First-principles data

When the reaction [C2F3O2]* + Ru(tmm)(CO)3 → [C2F3O2]Ru(tmm)(CO)2* + CO (Ru(tmm)(CO)3 = tricarbonyl(trimethylenemethane)ruthenium) at a full inhibitor layer of CF3COOH (bound by CF3COOH → C2O2F3* + ½ H2; 5.6 per nm²), less one molecule per cell, on bare TiN(100) (1.78 nm² cell, gas at 10 Pa) is calculated with transition-state theory on rev-vdW-DF2//r²SCAN+rVV10 (remark: not checked against measurements; from a constrained structure, not a true saddle; its electronic state is in doubt; with estimated vibrations), the decadic logarithm of the rate coefficient in s⁻¹ for reaction out of the adsorbed state at 250 °C is -41.6.
When the reaction O-H* + Ru(tmm)(CO)3 → O-Ru(CO)3(tmm·H)* (Ru(tmm)(CO)3 = tricarbonyl(trimethylenemethane)ruthenium) at a full inhibitor layer of butanoic acid (bound by nPrCOOH + OH* → C4H7O2* + H2O; 0.7 per nm²) on SiOCH model surface of methylated a-SiO$_{2}$ (2.8 Si-CH$_{3}$/nm², 1.4 OH/nm²) (surface cell area 1.45 nm², p = 10 Pa) is calculated with transition-state theory on ωB97M-V//r²SCAN+rVV10 (remark: not checked against measurements; one patch of a glass that a learned potential made; the slab may have a lower form; with estimated vibrations), the decadic logarithm of the rate coefficient in s⁻¹ for reaction out of the adsorbed state at 250 °C is -13.2.
We ran transition-state theory on optB88-vdW//r²SCAN+rVV10 on the reaction HfCp(OMe)3 → Hf(C5H5)(OMe)2* + OMe* (with one of the surface's OH pulled off it and onto the Hf; HfCp(OMe)3 = (cyclopentadienyl)trimethoxohafnium) on hydroxylated monoclinic ZrO$_{2}$($\bar{1}$11) with 4.5 bridging OH nm⁻² (surface cell area 1.33 nm², p = 10 Pa) (remark: r2SCAN+rVV10 missed its lab check on sticking probabilities; includes a rearrangement of the surface; with estimated vibrations) and found that its decadic logarithm of the rate coefficient in s⁻¹ for reaction out of the adsorbed state at 250 °C is 4.1.
When the reaction N-H* + PH2(tBu) → N-PH2* + isobutane (PH2(tBu) = (tert-butyl)phosphine) on amorphous Si$_{2}$N$_{2}$O surface model with NH$_{2}$, OH and NH groups at respective areal densities of 1.7, 3.4 and 3.4 nm⁻² (surface cell area 1.18 nm², p = 10 Pa) is calculated with transition-state theory on optB88-vdW//r²SCAN+rVV10 (remark: r2SCAN+rVV10 missed its lab check on sticking probabilities; its edge-sharing tetrahedra may be unusually reactive; one patch of a glass that a learned potential made; the slab has a lower form; with estimated vibrations), the decadic logarithm of the rate coefficient in s⁻¹ for reaction out of the adsorbed state at 250 °C is -17.7.
When the reaction O-[C6H11]* + MoCl5 → O-MoCl4* + [C6H11]Cl at a full inhibitor layer of 3-hexyne (bound by hexyne + H* → C6H11*; 2.5 per nm²), less one molecule per cell, on amorphous HfO2 with 6.7 OH per nm² (1.19 nm² cell, gas at 10 Pa) is calculated with transition-state theory on HSE06-D3(BJ)//r²SCAN+rVV10 (remark: not checked against measurements; one patch of a glass that a learned potential made; with estimated vibrations), the decadic logarithm of the rate coefficient in s⁻¹ for reaction out of the adsorbed state at 400 °C is -6.2.
When the reaction Mo(NMe2)4 → Mo(NMe2)3* + NMe2* (Mo(NMe2)4 = tetrakis(dimethylamido)molybdenum) at a full inhibitor layer of butanethiol (bound by BuSH → C4H9* + S* + ½ H2; 2.7 per nm²) on clean W(110) (surface cell area 1.48 nm², p = 10 Pa) is calculated with transition-state theory on rev-vdW-DF2//r²SCAN+rVV10 (remark: not checked against measurements; an unconfirmed saddle; the inhibitors move aside, over an unknown barrier; with estimated vibrations), the decadic logarithm of the rate coefficient in s⁻¹ for reaction out of the adsorbed state at 250 °C is -7.1.
We ran transition-state theory on HSE06-D3(BJ)//r²SCAN+rVV10 on the reaction N-H* + WCl5 → N-WCl4* + HCl at a full inhibitor layer of acetylacetone (enol) (bound by Hacac + NH2* → C5H7O2* + NH3; 3.4 per nm²) on amorphous Si3N4 with 4.3 NH2 and 4.3 NH per nm² (1.16 nm² cell, gas at 10 Pa) (remark: not checked against measurements; a structure isn't fully relaxed; from a constrained structure, not a true saddle; its edge-sharing tetrahedra may be unusually reactive; one patch of a glass that a learned potential made; other bonds change too; the slab has a lower form; with estimated vibrations) and found that its decadic logarithm of the rate coefficient in s⁻¹ for reaction out of the adsorbed state at 400 °C is -20.7.
When the reaction Hf(NMe2)4 → Hf(NMe2)3* + NMe2* (Hf(NMe2)4 = tetrakis(dimethylamido)hafnium) at a full inhibitor layer of hexanethiol (bound by HexSH → C6H13S* + ½ H2; 6.1 per nm²) on bare Cu(111) (1.48 nm² cell, gas at 10 Pa) is calculated with transition-state theory on optB88-vdW//r²SCAN+rVV10 (remark: not checked against measurements; a surface atom is drawn up, over an unknown barrier; from a constrained structure, not a true saddle; its electronic state is in doubt; with estimated vibrations), the decadic logarithm of the rate coefficient in s⁻¹ for reaction out of the adsorbed state at 250 °C is -24.3.
We ran transition-state theory on rev-vdW-DF2//r²SCAN+rVV10 on the reaction MoCl5 → MoCl4* + Cl* at a full inhibitor layer of butylphosphonic acid (bound by BuPO3H2 + OH* → PC4H10O3* + H2O; 5.4 per nm²), less one molecule per cell, on amorphous Al$_{2}$O$_{3}$ with 7.2 OH/nm² (surface cell area 1.11 nm², p = 10 Pa) (remark: not checked against measurements; an unconfirmed saddle; one patch of a glass that a learned potential made; the reference layer relaxed to a lower form; the slab has a lower form; with estimated vibrations) and found that its decadic logarithm of the rate coefficient in s⁻¹ for reaction out of the adsorbed state at 400 °C is -2.9.
When the reaction [C5H5N]H* + HfCl4 → [C5H5N]HfCl3* + HCl at a full inhibitor layer of pyridine (bound by pyridine + H* → C5H6N*; 1.4 per nm²), less one molecule per cell, on amorphous TiO$_{2}$ with 4.1 OH/nm² (surface cell area 1.46 nm², p = 10 Pa) is calculated with transition-state theory on HSE06-D3(BJ)//r²SCAN+rVV10 (remark: not checked against measurements; one patch of a glass that a learned potential made; with estimated vibrations), the decadic logarithm of the rate coefficient in s⁻¹ for reaction out of the adsorbed state at 250 °C is -16.1.
We ran transition-state theory on optB88-vdW//r²SCAN+rVV10 on the reaction Hf(OtBu)4 → Hf(OtBu)3* + OtBu* (Hf(OtBu)4 = tetrakis(tert-butoxo)hafnium) at a full inhibitor layer of acetic acid (bound by AcOH → C2H3O2* + ½ H2; 7.6 per nm²), less one molecule per cell, on bare Ru(0001) (1.57 nm² cell, gas at 10 Pa) (remark: not checked against measurements; from a constrained structure, not a true saddle; with estimated vibrations) and found that its decadic logarithm of the rate coefficient in s⁻¹ for reaction out of the adsorbed state at 250 °C is -24.1.
When the reaction O-H* + RuO4 → O* and (RuO4·H)* on Cu$_{2}$O(100) surface bearing 5.6 bridging OH groups per nm², representing the native oxide of copper (surface cell area 1.43 nm², p = 10 Pa) is calculated with transition-state theory on HSE06-D3(BJ)//r²SCAN+rVV10 (remark: r2SCAN+rVV10 missed its lab check on sticking probabilities; an electron probably moves on adsorption; its electronic state is in doubt), the decadic logarithm of the rate coefficient in s⁻¹ for reaction out of the adsorbed state at 250 °C is 6.5.